formula	space group	system	functional	remark	result
Ga4 La1 Mg1	P6/mmm, no. 191	-	LAK	-	volume per atom 21.2 Å³ per atom
Ge1 Si1	P4̄m2, no. 115	+1% biaxial strain in the (100) plane	r2SCAN-L	-	strong optical absorption onset E_onset at 10 μm⁻¹ 1.987 eV; reflectance R at λ = 589 nm 45.61 %; refractive index at a wavelength of 589 nm 5.038; imaginary refractive index (589 nm) 0.771; refractive index at a wavelength of 193 nm 0.813; imaginary refractive index (193 nm) 2.639
Fe1 Sc4	I4/m, no. 87	-	PET-OMat-S (machine-learned potential)	-	volume per atom 21.0 Å³ per atom
C1 F1 Gd1 N2	Cmcm, no. 63	-	SevenNet-0 (machine-learned potential)	-	formation energy per atom -1.69 eV atom⁻¹
Fe1 Mg1 Pd6	P4/mmm, no. 123	+1% biaxial strain in the (001) plane	EAM (force field)	-	volume per atom 15.1 Å³ per atom
Ge1 Hg1 Se1	P3m1, no. 156	-	DFT-LDA	without LO-TO splitting	highest-frequency Γ mode without LO–TO splitting 181 cm⁻¹
Hf1 Pt1 S3 Te1	P3m1, no. 156	+4.5% uniaxial strain along [0001], other dimensions held	MN15-L	-	calculated band gap 0.58 eV
Ag6 Au2 Mn1	P1̄, no. 2	-	PBEsol+DMFT	-	maximum PM-phase persistent d-shell moment 3.832 μB; largest instantaneous d-electron local moment 3.908 μB
Nb2MoWSe8	Pm	+2% biaxial strain in the (001) plane	r2SCAN+D3(BJ)	doubtful: the cell's symmetry or starting geometry may have kept it from a lower structure	average nearest-neighbor distance ⟨dNN⟩ 2.574 Å
Cu1 K2	P6/mmm, no. 191	-	HSE	-	C44 0.68 GPa
C6 Cr1 Mo2 Nb1 W2	Cm, no. 8	-3.6% biaxial strain in the (001) plane, other dimensions held	HSE	-	average DOS within approximately ±0.4 eV of the Fermi level 0.220 states/eV per atom; elastic strain energy 84.34 meV atom⁻¹; average of the two in-plane principal stresses (tension taken as positive) -40.45 GPa
VMo2Si3C6	P3m1	+3% uniaxial strain along [1-100], other dimensions held	HSE	-	average DOS within approximately ±0.4 eV of the Fermi level 0.205 states/eV per atom